Calculated properties

* 5-layer stack of InSe in AbbA CaaC BccB CaaC AbbA stacking, sites lettered from the bottom, anions in capitals: HSE06 on r2SCAN+rVV10 geometries (remark: not checked against measurements) electrostatic potential offset of layer 2 relative to layer 1 (averaged over each layer's atoms, layers labelled from the bottom) 13.3 mV, electrostatic potential offset of layer 3 relative to layer 2 (averaged over each layer's atoms, layers labelled from the bottom) 1.0 mV, electrostatic potential offset of layer 4 relative to layer 3 (averaged over each layer's atoms, layers labelled from the bottom) -0.9 mV, electrostatic potential offset of layer 5 relative to layer 4 (averaged over each layer's atoms, layers labelled from the bottom) -13.3 mV
* a 6-layer stack of WS2 in AbA BcB AbA BcB CaC BcB stacking, sites lettered from the bottom, anions in capitals: rev-vdW-DF2 with spin-orbit coupling (remark: not checked against measurements) electrostatic potential offset of layer 2 relative to layer 1 (averaged over each layer's atoms, layers labelled from the bottom) -50.7 mV, electrostatic potential offset of layer 3 relative to layer 2 (averaged over each layer's atoms, layers labelled from the bottom) 59.2 mV, electrostatic potential offset of layer 4 relative to layer 3 (averaged over each layer's atoms, layers labelled from the bottom) -60.2 mV, electrostatic potential offset of layer 5 relative to layer 4 (averaged over each layer's atoms, layers labelled from the bottom) -59.7 mV, electrostatic potential offset of layer 6 relative to layer 5 (averaged over each layer's atoms, layers labelled from the bottom) 50.7 mV